[r2SCAN+rVV10] BiMg3Sb (space group P3m1, No. 156): magnetic moment per atom = 0.0 μ_B/atom
[r²SCAN] CoCa2O4 (space group I4/mmm, No. 139) (remark: the magnetic order is undecided): magnetic moment per atom = 0.0 μ_B/atom
[GGA-PBE] UMg2Au2 (space group I4/mmm): magnetic moment per atom = 0.0 μ_B/atom
[r²SCAN] U3BN3 (space group P2/m, No. 10): magnetic moment per atom = 0.0 μ_B/atom
[r²SCAN] InLuLi (space group P-62m, No. 189): magnetic moment per atom = 0.0 μ_B/atom
[r²SCAN] Os2HfGd (space group Fm-3m, No. 225): magnetic moment per atom = 1.8 μ_B/atom
[r2SCAN+rVV10] Ta11W3Pd2Se2 (space group P4mm): magnetic moment per atom = 0.0 μ_B/atom
[r2SCAN+rVV10] In2MgSe4 (space group P21/m, No. 11): magnetic moment per atom = 0.0 μ_B/atom
[r2SCAN+U] BaMo2O4 (space group Cmcm): magnetic moment per atom = 0.0 μ_B/atom
[r²SCAN] CaMn4O8 (space group Cm) (remark: the magnetic order is undecided): magnetic moment per atom = 0.3 μ_B/atom
[r2SCAN+rVV10] ScBiBa2O6 (space group Fm-3m, No. 225): magnetic moment per atom = 0.0 μ_B/atom
[r2SCAN+U] V2KF7 (space group I4/mmm, No. 139): magnetic moment per atom = 0.0 μ_B/atom